## bare TiN(100), reaction Mo(MeCp)(CO)2(NO) → O* + C8H7MoNO2* (Mo(MeCp)(CO)2(NO) = dicarbonyl(methylcyclopentadienyl)(nitrosyl)molybdenum) at a full inhibitor layer of butanethiol (bound by BuSH → C4H9S* + ½ H2; 5.6 per nm²), less one molecule per cell,, 1.78 nm² cell
rev-vdW-DF2//r2SCAN+rVV10 results
remark: not checked against measurements; an unconfirmed saddle; the reference layer relaxed to a lower form
transition-state level, with the zero of energy at the separated reactants: 1.82 eV
barrier height measured from the adsorbed state: 2.30 eV
shift of the transition-state energy by the inhibitor, inhibited less uninhibited surface, each at its best site: 3.57 eV